{"compound": "Co2Ni3Cu2Al7", "space_group": "Amm2", "method": "DFT (PBEsol)", "E_f [eV/atom]": -0.54}
{"compound": "β-Y2Si2O7", "space_group": "C2/m", "method": "DFT (PBEsol)", "E_f [eV/atom]": -3.34}
{"compound": "Li12Ta3BiO16", "space_group": "R3m", "method": "HSE06 hybrid DFT", "E_f [eV/atom]": -2.31}
{"compound": "ScHfIr2", "space_group": "I4/mmm", "method": "r²SCAN+D3(BJ)", "remark": "doubtful: it includes the strain energy of another functional's geometry", "E_f [eV/atom]": -1.08}
{"compound": "Ba3Au4Cu2", "space_group": "C2/m", "method": "HSE06 hybrid DFT", "remark": "doubtful: it includes the strain energy of another functional's geometry", "E_f [eV/atom]": -0.54}
{"compound": "TaNb2", "space_group": "I4/mmm", "method": "r²SCAN+SOC", "E_f [eV/atom]": 0.00}
{"compound": "ScNi2Ge3", "space_group": "I4/mmm", "method": "PET-OMat-S (machine-learned potential)", "E_f [eV/atom]": -0.49}
{"compound": "CdHg4SeSTe3", "space_group": "Pm", "method": "PBEsol+D3(BJ)", "remark": "doubtful: it includes the strain energy of another functional's geometry", "E_f [eV/atom]": -0.09}
{"compound": "GeSSe", "space_group": "P2_1/c", "method": "PET-OMat-S+D3(BJ) (machine-learned potential)", "E_f [eV/atom]": -0.33}
{"compound": "Rh2Si", "space_group": "Pnma", "method": "HSE06 hybrid DFT", "remark": "doubtful: it includes the strain energy of another functional's geometry", "E_f [eV/atom]": -0.92}
{"compound": "Ba3Pd4Zn4", "space_group": "I-43m", "method": "r2SCAN meta-GGA", "E_f [eV/atom]": -0.52}
{"compound": "Ta2NbMoSe8", "space_group": "P-6m2", "method": "r²SCAN+rVV10", "E_f [eV/atom]": -0.89}
{"compound": "TiMoSeTe3", "space_group": "C2/m", "method": "r2SCAN meta-GGA", "remark": "doubtful: it includes the strain energy of another functional's geometry", "E_f [eV/atom]": -0.57}
{"compound": "Na4LiSbO5", "space_group": "Cm", "method": "DFT (PBEsol)", "E_f [eV/atom]": -1.64}
{"compound": "Ba3MgGe2", "space_group": "Ibam", "method": "r2SCAN meta-GGA", "E_f [eV/atom]": -0.57}
{"compound": "Y3NbRu4", "space_group": "P4/mmm", "method": "r2SCAN meta-GGA", "E_f [eV/atom]": -0.35}
{"compound": "BaPdS2", "space_group": "Cmcm", "method": "MS2", "remark": "doubtful: it includes the strain energy of another functional's geometry", "E_f [eV/atom]": -1.34}
{"compound": "OsRu2Pd4", "space_group": "C2/m", "method": "r²SCAN+SOC", "remark": "doubtful: it includes the strain energy of another functional's geometry", "E_f [eV/atom]": 0.16}
{"compound": "Fe7Pt6Pd", "space_group": "P4/mmm", "method": "DFT (PBEsol)", "E_f [eV/atom]": -0.17}
{"compound": "Ti3Co2Al3", "space_group": "P-62m", "method": "r2SCAN meta-GGA", "E_f [eV/atom]": -0.45}
{"compound": "IrCo", "space_group": "R3m", "method": "rev-vdW-DF2", "remark": "not the ground state; doubtful: it includes the strain energy of another functional's geometry", "E_f [eV/atom]": 0.07}
{"compound": "CsLi3Ta3NbS12", "space_group": "R-3", "method": "r2SCAN meta-GGA", "E_f [eV/atom]": -1.14}
{"compound": "Zr2IrZn", "space_group": "P2_1/m", "method": "MACE-MPA-0 (machine-learned potential)", "E_f [eV/atom]": -0.61}
{"compound": "hexagonal YH3O3", "method": "r2SCAN meta-GGA", "E_f [eV/atom]": -2.13, "measured": "formation enthalpy -339.5 kcal/mol (298 K)"}
{"compound": "TaNbSnTe6", "space_group": "Cm", "method": "BEEF-vdW", "E_f [eV/atom]": -0.27}
{"compound": "SnZrO3", "space_group": "R-3", "system": "freestanding sheet, 1 layer", "method": "r2SCAN meta-GGA", "remark": "doubtful: it includes the strain energy of another functional's geometry", "E_f [eV/atom]": -2.66}
{"compound": "Mg2Ga", "space_group": "P63/mmc", "method": "DFT (PBEsol)", "E_f [eV/atom]": -0.06, "measured": "Mg2Ga (P-62c): formation enthalpy -27.2 kJ/mol (derived from measured fusion and liquid mixing enthalpies, fusion and mixing calorimetry)"}
{"compound": "NbNO", "space_group": "C2/m", "method": "DFT-LDA", "E_f [eV/atom]": -2.20}
{"compound": "HfTi5Si4", "space_group": "P4/m", "method": "r2SCAN meta-GGA", "E_f [eV/atom]": -0.79}
{"compound": "Ca2Ru4B2Sn3Si", "space_group": "I4mm", "method": "r2SCAN meta-GGA", "E_f [eV/atom]": -0.42}
{"compound": "NbNiGe", "space_group": "I4/mmm", "method": "HSE06 hybrid DFT", "remark": "doubtful: it includes the strain energy of another functional's geometry", "E_f [eV/atom]": -0.52}
{"compound": "LaNiCuSi2", "space_group": "P4/nmm", "method": "HSE06 hybrid DFT", "remark": "doubtful: it includes the strain energy of another functional's geometry", "E_f [eV/atom]": -0.72}